First-principles data

HSE06 (relaxed in HSE06) predicts that an O vacancy in amorphous In-Ga-Zn oxide (In:Ga:Zn = 1:3:2) (168-atom sample no. 2) (remark: a learned potential made the glass; not checked against measurements) has a long-range migration barrier from the deepest site (charge +2) of 1.95 eV. HSE06 (relaxed in HSE06) gives O-site vacancy in 1:2 Ga:Zn amorphous oxide (cation atomic ratio) (156-atom model no. 3) (remark: a learned potential made the glass; not checked against measurements; corrected for the glass's own relaxation) a long-range migration barrier from the deepest site (charge +2) of 1.33 eV. DD-PBE0 predicts that hydrogen interstitial in melt-quenched amorphous InGaZnO4 (270 K/ps) (168-atom model no. 7) (remark: a learned potential made the glass; the activation energy is too high, to judge by measurements) has a long-range migration barrier from the deepest site (charge +1) of 1.44 eV. DFT (r2SCAN) predicts that H at an interstitial site in amorphous In-Zn oxide (In:Zn = 1:5 at. ratio) (150-atom model no. 3) (remark: a learned potential made the glass; the activation energy is too high, to judge by measurements) has a long-range migration barrier from the deepest site (charge +1) of 1.23 eV.